monolayer of WSe2, one impact of a neutral 15 eV Ar atom, incident along the normal, aimed at a point 0.1 Å from the highest W atom, on a line that passes 1.84 Å from Se at the top and 1.87 Å from Se at the top, slab at 0 K
functional: r2SCAN molecular dynamics
remark: one trajectory, not a mean
end-of-run kinetic energy of the non-escaping atoms at t = 266 fs: 2.87 eV
increase in potential energy at the end of the 266 fs run: 6.78 eV
energy extracted by the damping forces emulating the rest of the solid over the whole 266 fs run: 0.25 eV

hydroxylated monoclinic HfO$_{2}$($\bar{1}$11) with 2.3 terminal OH and 2.3 bridging OH per nm², one impact of a neutral 50 eV Ar atom, incident along the normal, aimed at a point 0.1 Å from the highest Hf atom, on a line that passes 1.78 Å from O 0.7 Å below the top and 0.10 Å from Hf 1.7 Å below the top, slab at 0 K
functional: r2SCAN molecular dynamics
remark: the pseudopotentials make the closest collision's repulsion too high; the total energy wasn't well conserved; one trajectory, not a mean
end-of-run kinetic energy of the non-escaping atoms at t = 476 fs: 8.97 eV
increase in potential energy at the end of the 476 fs run: 10.38 eV
energy extracted by the damping forces emulating the rest of the solid over the whole 476 fs run: 10.93 eV

a-SiO$_{2}$ with F (reconstructed), one impact of a neutral 25 eV Xe atom, normal incidence, aimed 0.1 Å from the highest Si atom, on a line passing 0.89 Å from an F 0.8 Å above the top and 0.10 Å from an Si 0.4 Å below the top, slab at 0 K
functional: r2SCAN molecular dynamics
remark: the total energy wasn't well conserved; one trajectory, not a mean; a learned potential made the glass
end-of-run kinetic energy of the non-escaping atoms at t = 572 fs: 4.73 eV
increase in potential energy at the end of the 572 fs run: 8.50 eV
energy extracted by the damping forces emulating the rest of the solid over the whole 572 fs run: 12.15 eV

TiN(111), with a full layer of O in the places of the next N, one impact of a neutral 25 eV Ar atom, along the normal, straight-in line passing 0.46 Å from O (z = +0.9 Å) and 1.34 Å from Ti (z = 0), z from the top, slab at 0 K
functional: r2SCAN molecular dynamics
remark: one trajectory, not a mean
end-of-run kinetic energy of the non-escaping atoms at t = 259 fs: 7.28 eV
increase in potential energy at the end of the 259 fs run: 8.37 eV
energy extracted by the damping forces emulating the rest of the solid over the whole 259 fs run: 6.21 eV

initially clean buckled-dimer Si(100)-p(2×2) with 13.5 F atoms added per nm², one impact of a neutral 75 eV Ar atom, incidence angle 0° from the normal, aiming point displaced 0.1 Å from the centre of the widest gap between the outermost atoms, closest approach of the incident line 1.44 Å to F 0.5 Å down and 0.89 Å to Si 3.5 Å down from the top, substrate temperature 0 K
functional: r2SCAN molecular dynamics
remark: the slab is thin for this impact; one trajectory, not a mean
end-of-run kinetic energy of the non-escaping atoms at t = 544 fs: 3.50 eV
increase in potential energy at the end of the 544 fs run: 14.14 eV
energy extracted by the damping forces emulating the rest of the solid over the whole 544 fs run: 56.28 eV

Cl/Si$_{0.5}$Ge$_{0.5}$(100)-(2×1) at a coverage of 1 Cl per dimer atom, one impact of a neutral 50 eV Ar atom, incident at 55° from the normal, on a line that passes 1.64 Å from Cl 2.0 Å above the top and 1.44 Å from Cl 1.9 Å above the top, slab at 0 K
functional: r2SCAN molecular dynamics
remark: one trajectory, not a mean
end-of-run kinetic energy of the non-escaping atoms at t = 500 fs: 7.44 eV
increase in potential energy at the end of the 500 fs run: 11.00 eV
energy extracted by the damping forces emulating the rest of the solid over the whole 500 fs run: 9.20 eV

β-Si$_{3}$N$_{4}$ (0001) face with 6.0 NH$_{2}$/nm² plus 6.0 NH/nm², after 4.0/nm² of the NH$_{2}$ were swapped for F, one impact of a neutral 25 eV Ar atom, impacting along the normal, with in-plane distances of 1.43 Å from F (0.2 Å below the surface top) and 1.64 Å from H (0.8 Å below the surface top), at 0 K
functional: r2SCAN molecular dynamics
remark: one trajectory, not a mean
end-of-run kinetic energy of the non-escaping atoms at t = 299 fs: 5.06 eV
increase in potential energy at the end of the 299 fs run: 6.01 eV
energy extracted by the damping forces emulating the rest of the solid over the whole 299 fs run: 11.64 eV

single-layer MoS$_{2}$ nanosheet, one impact of a neutral 25 eV F atom, normal incidence, impact line 1.44 Å from one top S atom and 1.89 Å from another top S atom, slab at 0 K
functional: r2SCAN molecular dynamics
remark: one trajectory, not a mean
end-of-run kinetic energy of the non-escaping atoms at t = 290 fs: 6.26 eV
increase in potential energy at the end of the 290 fs run: 3.90 eV
energy extracted by the damping forces emulating the rest of the solid over the whole 290 fs run: 0.43 eV